adsorbed aniline on the bare (110) face of InAs, coverage 0.64 per nm², intact / r²SCAN+rVV10 / shortest bond from adsorbate N to surface In 2.49 Å / largest change in C–N bond distance upon adsorption 0.035 Å / largest change in N–H bond distance upon adsorption 0.015 Å